Simulation summary

1. monoclinic Tl3PbCu2F9 (space group C2/m): r2SCAN calculated bandgap energy 1.06 eV
2. CsAg2NbCl8 (space group P-1): r2SCAN+rVV10 shifted to the HSE06 gap calculated absorption onset relative to the band gap 0.01 eV, direct optical absorption onset E_onset at 10 μm⁻¹ 2.05 eV, α at 589 nm (direct transitions only) 13 per μm, ideal solar conversion efficiency of a 0.5 micron thick PV cell without phonon-assisted absorption 31.2 %
3. orthorhombic Y2FeSn6 (space group Cmmm): r2SCAN G-modulus 40.7 GPa, Young's modulus of elasticity 101 GPa, Poisson's coefficient ν 0.24, crystallographic density Dx 7.03 g/cm³, bulk modulus (K) 64.3 GPa, universal anisotropy index (5G_V/GR + KV/KR − 6) 0.14
4. Cu6MgOF11 (space group P1): r2SCAN magnetic moment 0.26 μB/atom